Al4PAs3 (space group Amm2), neutral Al vacancy (next to 2 As and 2 P), 32-atom cell, from the pure elements by PBEsol → formation energy E_f 4.51 eV
rutile HfO₂ (space group P4₂/mnm), neutral Hf vacancy, 24-site supercell, μ_Hf at the Hf-rich limit by LAK (remark: doubtful: it includes the strain energy of another functional's geometry) → formation energy E_f 18.59 eV
Mg₁₄HfSn (space group Amm2), neutral O at an interstitial site, vs. pure elements, 32 atoms/cell by MACE-MPA-0 (machine-learned potential) → formation energy E_f -4.86 eV
RuO2 (space group P42/mnm), neutral O interstitial, 24-atom cell, O-rich by PBEsol → formation energy E_f 2.84 eV
Sb4S3SeTe2, neutral Te-on-Sb antisite (site 1 of 4) in a sheet, 20-atom cell, from the pure elements by PBE (remark: doubtful: it includes the strain energy of another functional's geometry) → formation energy E_f 1.25 eV
WTiCAl (space group R3m), neutral C vacancy, vs. pure elements, 28 atoms/cell by RPBE (remark: doubtful: it includes the strain energy of another functional's geometry) → formation energy E_f 1.89 eV
SnSi₄C₅ (space group R3m), neutral Sn-on-Si antisite defect (site 4 of 4), vs. pure elements, 40 atoms/cell by PBE+D3 (remark: doubtful: it includes the strain energy of another functional's geometry) → formation energy E_f 3.05 eV
In₃P₂Sb (space group I4̄m2), neutral Sb-on-P antisite defect, vs. pure elements, 30 atoms/cell by MACE-MPA-0 (machine-learned potential) → formation energy E_f 0.29 eV